r2SCAN+rVV10 run on orthorhombic BiMnSbS₄ in Cmc2₁, #36 finished: ρ_calc = 5.23 g/cm^3, energy relative to competing phases = 8 meV per atom, cohesive energy Ec = 3.60 eV per atom